Relaxed structures from a DFT study of a neutral Al atom on Si's site in H-covered 3C-SiC(001)-2×1

They can include metastable forms and reference structures, such as a clean host or a free molecule. Learned potentials proposed many of the starting structures, and made any amorphous part.

A slab (AlC112H31Si111), relaxed in r2SCAN+rVV10 with the first 48 atoms held:
255
Lattice="12.311 0 0 0 12.311 0 0 0 30" pbc="T T F"
H 0.355 1.539 6
H 2.723 1.539 6
H 6.511 1.539 6
H 8.878 1.539 6
H 0.355 4.617 6
H 2.723 4.617 6
H 6.511 4.617 6
H 8.878 4.617 6
H 0.355 7.694 6
H 2.723 7.694 6
H 6.511 7.694 6
H 8.878 7.694 6
H 0.355 10.772 6
H 2.723 10.772 6
H 6.511 10.772 6
H 8.878 10.772 6
C 0.739 1.539 7.01
C 2.339 1.539 7.01
C 6.894 1.539 7.01
C 8.494 1.539 7.01
C 0.739 4.617 7.01
C 2.339 4.617 7.01
C 6.894 4.617 7.01
C 8.494 4.617 7.01
C 0.739 7.694 7.01
C 2.339 7.694 7.01
C 6.894 7.694 7.01
C 8.494 7.694 7.01
C 0.739 10.772 7.01
C 2.339 10.772 7.01
C 6.894 10.772 7.01
C 8.494 10.772 7.01
Si 0 0 7.913
Si 3.078 0 7.913
Si 6.156 0 7.913
Si 9.233 0 7.913
Si 0 3.078 7.913
Si 3.078 3.078 7.913
Si 6.156 3.078 7.913
Si 9.233 3.078 7.913
Si 0 6.156 7.913
Si 3.078 6.156 7.913
Si 6.156 6.156 7.913
Si 9.233 6.156 7.913
Si 0 9.233 7.913
Si 3.078 9.233 7.913
Si 6.156 9.233 7.913
Si 9.233 9.233 7.913
C 4.617 0 8.925
C 10.772 0 8.925
C 4.617 3.078 8.925
C 10.772 3.078 8.925
C 4.617 6.156 8.925
C 10.772 6.156 8.925
C 4.617 9.233 8.925
C 10.772 9.233 8.925
C 1.539 0 9.146
C 7.694 0 9.146
C 1.539 3.078 9.146
C 7.694 3.078 9.146
C 1.539 6.156 9.146
C 7.694 6.156 9.146
C 1.539 9.233 9.146
C 7.694 9.233 9.146
Si 4.617 1.539 10.098
Si 10.772 1.539 10.097
Si 4.617 4.617 10.098
Si 10.772 4.617 10.097
Si 4.617 7.694 10.098
Si 10.772 7.694 10.097
Si 4.617 10.772 10.098
Si 10.772 10.772 10.097
Si 1.539 1.539 10.156
Si 7.695 1.539 10.155
Si 1.539 4.617 10.156
Si 7.695 4.617 10.155
Si 1.539 7.694 10.156
Si 7.694 7.694 10.155
Si 1.539 10.772 10.156
Si 7.695 10.772 10.155
C 3.108 1.539 11.211
C 6.126 1.539 11.212
C 9.264 1.539 11.211
C 12.28 1.539 11.211
C 3.108 4.617 11.211
C 6.126 4.617 11.211
C 9.264 4.617 11.211
C 12.28 4.617 11.211
C 3.108 7.694 11.211
C 6.126 7.694 11.211
C 9.264 7.694 11.211
C 12.28 7.694 11.211
C 3.108 10.772 11.211
C 6.126 10.772 11.212
C 9.264 10.772 11.211
C 12.28 10.772 11.211
Si 3.099 0 12.298
Si 6.135 0 12.298
Si 9.255 0 12.298
Si 12.288 0 12.297
Si 3.099 3.078 12.298
Si 6.135 3.078 12.299
Si 9.255 3.078 12.298
Si 12.289 3.079 12.298
Si 3.099 6.156 12.299
Si 6.135 6.156 12.299
Si 9.255 6.156 12.298
Si 12.289 6.156 12.298
Si 3.099 9.233 12.298
Si 6.135 9.233 12.299
Si 9.255 9.233 12.298
Si 12.289 9.233 12.298
C 1.537 0 13.367
C 4.618 0 13.403
C 7.697 0 13.37
C 10.772 0 13.404
C 1.538 3.078 13.369
C 4.617 3.078 13.404
C 7.696 3.079 13.37
C 10.772 3.079 13.405
C 1.538 6.156 13.369
C 4.617 6.156 13.404
C 7.695 6.156 13.371
C 10.771 6.156 13.405
C 1.538 9.233 13.369
C 4.617 9.233 13.404
C 7.696 9.232 13.37
C 10.772 9.232 13.405
Si 1.537 1.538 14.467
Si 4.618 1.539 14.479
Si 7.697 1.539 14.47
Si 10.772 1.54 14.481
Si 1.538 4.617 14.469
Si 4.618 4.617 14.481
Si 7.696 4.617 14.472
Si 10.771 4.618 14.483
Si 1.538 7.694 14.469
Si 4.618 7.694 14.481
Si 7.696 7.694 14.472
Si 10.771 7.694 14.483
Si 1.537 10.773 14.467
Si 4.618 10.772 14.479
Si 7.697 10.772 14.47
Si 10.772 10.771 14.481
C 3.077 1.537 15.557
C 6.156 1.539 15.561
C 9.237 1.541 15.566
C 12.308 1.539 15.563
C 3.079 4.617 15.562
C 6.155 4.617 15.565
C 9.235 4.619 15.569
C 12.308 4.617 15.564
C 3.079 7.695 15.562
C 6.155 7.694 15.565
C 9.235 7.692 15.569
C 12.308 7.694 15.564
C 3.077 10.774 15.557
C 6.156 10.772 15.561
C 9.237 10.77 15.566
C 12.308 10.772 15.563
Si 3.089 0 16.646
Si 6.147 0 16.648
Si 3.087 3.074 16.645
Si 3.09 6.156 16.65
Si 3.087 9.237 16.645
Si 9.247 0 16.651
Si 12.3 0 16.651
Si 6.146 3.077 16.651
Si 9.245 3.081 16.658
Si 12.299 3.078 16.652
Si 6.146 6.156 16.655
Si 9.241 6.156 16.664
Si 12.298 6.156 16.653
Si 6.146 9.234 16.651
Si 9.245 9.231 16.658
Si 12.299 9.233 16.652
C 1.54 0 17.713
C 7.698 0 17.709
C 1.538 3.077 17.712
C 7.696 3.079 17.722
C 1.538 6.156 17.712
C 7.689 6.156 17.732
C 1.538 9.234 17.712
C 7.696 9.232 17.722
C 4.616 0 17.758
C 10.775 0 17.767
C 4.612 3.069 17.751
C 10.775 3.08 17.773
C 4.619 6.156 17.764
C 10.774 6.156 17.775
C 4.612 9.243 17.751
C 10.775 9.231 17.773
Si 1.541 1.539 18.78
Si 7.697 1.535 18.781
Si 1.54 4.616 18.777
Si 7.687 4.615 18.805
Si 1.54 7.695 18.777
Si 7.688 7.696 18.805
Si 1.541 10.773 18.78
Si 7.697 10.777 18.781
Si 4.62 1.535 18.867
Si 10.775 1.539 18.878
Si 4.619 4.602 18.86
Si 10.776 4.619 18.887
Si 4.619 7.709 18.86
Si 10.776 7.692 18.887
Si 4.62 10.776 18.867
Si 10.775 10.773 18.878
C 0.024 1.539 19.92
C 3.062 1.538 19.914
C 6.177 1.522 19.91
C 9.216 1.537 19.918
C 0.031 4.623 19.933
C 3.062 4.61 19.897
C 6.143 4.556 19.915
C 9.22 4.618 19.938
C 0.031 7.689 19.933
C 3.062 7.702 19.897
C 9.22 7.693 19.938
C 6.143 7.755 19.915
C 0.024 10.772 19.92
C 3.062 10.773 19.914
C 6.177 10.789 19.91
C 9.216 10.775 19.918
Si 6.498 3.049 20.949
Si 2.737 3.078 20.947
Si 2.786 6.156 20.923
Al 6.554 6.156 20.909
Si 2.737 9.233 20.947
Si 6.498 9.262 20.948
Si 0.353 0 20.956
Si 2.735 0 20.953
Si 6.504 0 20.952
Si 8.887 0 20.957
Si 0.356 3.076 20.96
Si 8.883 3.071 20.961
Si 0.389 6.156 20.972
Si 8.987 6.156 21.028
Si 0.356 9.236 20.96
Si 8.883 9.241 20.961
H 3.457 3.091 22.246
H 3.641 6.156 22.159
H 9.858 6.156 22.226
H 3.457 9.22 22.246
H 3.447 0 22.256
H 5.79 0 22.254
H 9.602 0 22.259
H 11.954 0 22.261
H 5.798 3.011 22.26
H 9.59 3.06 22.268
H 11.958 3.074 22.265
H 12.058 6.156 22.308
H 11.958 9.237 22.265
H 5.798 9.3 22.26
H 9.59 9.251 22.268
